DFT results

At the HSE12 level, RhSn2 in #64 (ε = +2% along [100], all other strain components zero) (remark: doubtful: the average over energy may be far from the value at the Fermi level itself, and can even change the other way) shows a density of states within about 0.4 eV of the Fermi energy of 0.267 states/eV per atom.

According to DFT-PBEsol, AgCuSnTe3 in #11 (+1.6% [100] uniaxial strain) has a density of states within about 0.4 eV of the Fermi energy of 0.442 states/eV per atom, an energy difference ΔE with respect to the unstrained lattice of 0.916 meV/atom and a uniaxial stress (tension positive) of 0.803 GPa.

According to DFT-r2SCAN, CsCl-type cobalt monosilicide (ferromagnetic (111) sheets with alternating magnetization) has a density of states within about 0.4 eV of the Fermi energy of 0.877 states/eV per atom and a largest local spin magnetic moment μ_spin of 0.001 μB.

According to GFN1-xTB (tight binding), W2MoReSe8 in #44 (+3% biaxial strain parallel to (010), zero out-of-plane strain) (remark: doubtful: it relaxed to a cell whose proportions differ from the given one's by over 8%) has a density of states within about 0.4 eV of the Fermi energy of 0.248 states/eV per atom, an energy difference ΔE with respect to the unstrained lattice of 15.28 meV/atom and an average of the two in-plane principal stresses (tension taken as positive) of 4.272 GPa.

At the optPBE-vdW level, HfZr2Zn3 in #123 shows a density of states within about 0.4 eV of the Fermi energy of 0.502 states/eV per atom.

At the r2SCAN+rVV10 level, Si7C5Ge2 in #160 (P = 2 GPa) shows a density of states within about 0.4 eV of the Fermi energy of 0.159 states/eV per atom.

According to DFT-r2SCAN, BaGe6 in #63 has a density of states within about 0.4 eV of the Fermi energy of 0.244 states/eV per atom.

At the DFT-r2SCAN level, Cu3Co4Ni5 in Pmm2 (at 15 GPa) shows a density of states within about 0.4 eV of the Fermi energy of 0.904 states/eV per atom, a spin polarization ratio near the Fermi energy of -68.03 % and a largest local spin magnetic moment μ_spin of 1.948 μB.